First-principles data

r²SCAN+U predicts that SrMnSeO₆ in P312, No. 149 has an energy above hull of 81 meV/atom and a density of 4.67 g/cm³.
PBEsol + SOC predicts that Hf3Rh2In3 in P-62m has a superconducting temperature at other mu star (0.10) of 0.19 K and a superconducting temperature at other mu star (0.16) of 0.00 K.
r2SCAN meta-GGA gives Sr₂NF in Fd3̄m, No. 227 an electronic permittivity of 4.29, an ionic permittivity of 16.7, a refractive index of 2.07, a birefringence of 0.000, a reflectance below the gap of 0.122 and an electronic polarisability of 9.41 Å³ per formula unit.
r2SCAN meta-GGA predicts that Sr₃Ga₃NbSi₂O₁₄ in P321, No. 150 has an electronic permittivity of 3.30, an ionic permittivity of 11.1, a refractive index of 1.82, a birefringence of 0.075, a reflectance below the gap of 0.084 and an electronic polarisability of 31.4 Å³ per formula unit.
r²SCAN+rVV10 predicts that Ag2ZnSnTe4 in I-4 (remark: without LO-TO splitting) has a highest zone-center phonon of 183 cm⁻¹.
r2SCAN meta-GGA predicts that Zr₃TaC₄ in Cmmm, No. 65 has a highest mode slope of 3.0 cm-1/GPa, a highest mode Gruneisen parameter of 1.09, a least Gruneisen parameter of modes from 50 cm-1 of 1.09 and a bulk modulus of 257 GPa.
HSE06 + SOC predicts that electrons in CaAg2SiTe4 in I-42m has a Seebeck coefficient at 300 K (doping 1e+18 per cm³) of -387 μV/K, a Seebeck coefficient at 300 K (doping 1e+19 per cm³) of -221 μV/K, a Seebeck coefficient at 300 K (doping 1e+20 per cm³) of -109 μV/K and a Seebeck coefficient at 300 K (doping 1e+21 per cm³) of -56 μV/K.
r2SCAN meta-GGA gives MgTeO₄ in Cmmm, No. 65 (at 600 K) a lattice thermal conductivity (a) of 13 W/(m K), a lattice thermal conductivity (b) of 4.8 W/(m K) and a lattice thermal conductivity (c) of 22 W/(m K).